Simulation summary

* Zr3N4 (trizirconium tetranitride) (R-3m, #166), (0001)-plane biaxial strain: +1.6%: DD-RSH-CAM theoretical min. direct gap 2.005 eV; vs lab value: unstrained Zr3N4 (cubic Th3P4 type, I-43d): band gap = 1.6 eV (direct; spectroscopy combined with theory, soft X-ray spectroscopy)
* Mg2Ta2O7 (C2/m, #12): HSEsol volume 13.3 Å³/atom
* NaOsF6 (R-3, #148): GW (G0W0@HSE06) theoretical E_g 6.36 eV
* RhAsTe (P213, #198): GGA-PBEsol Poisson's ratio ν_H in the Hill approximation 0.255, longitudinal wave velocity of the polycrystalline aggregate 5.310 km s⁻¹, polycrystalline shear wave velocity 3.047 km s⁻¹, Debye characteristic temperature from elastic data 375.0 K
* InGa2Al2P5 (I-4m2): r²SCAN theoretical E_g 1.66 eV
* RbAu3Te2 (P-3m1, #164): LDA (remark: doubtful: it relaxed to a cell whose proportions differ from the given one's by over 8%) E_form -0.24 eV/atom
* Li (Im-3m), -2.4% uniaxial strain along [001]: r²SCAN (ρλ)_ab 9.683 10⁻¹⁶ Ω m², out-of-plane (c-axis) ρλ product 9.655 10⁻¹⁶ Ω m², ΔE vs. the undeformed cell -0.139 meV atom⁻¹, stress along the uniaxial loading direction (positive for tension) 0.089 GPa
* Ti4ZrN4 (I4/m, #87), (001) biaxial strain, ε_∥ = -4.5%, ε_⊥ = 0: r²SCAN lowest zone-center optical phonon frequency (negative if imaginary) 207.9 cm⁻¹
* Ag2Na3H5 (C2/m, #12), lattice fixed to that of K2Na3H5: r²SCAN mean NN distance 2.059 angstrom, Ag-site bond length averaged over the 7 nearest neighbours 2.537 angstrom
* ScZr3Sn2 (P-4m2): HSE03 density of states within about 0.2 eV of the Fermi energy 0.749 states/eV per atom
* YCd2SbO6 (R3, #146), lattice fixed to that of YCd2BiO6: HISS theoretical min. direct gap 4.299 eV
* Ba2CaRuSe6 (I4/m, #87): PBEsol+SOC density of states within about 0.2 eV of the Fermi energy 0.701 states/eV per atom, highest spin moment of any atom 0.109 μB, maximum on-site orbital magnetic moment (absolute value) 0.033 μB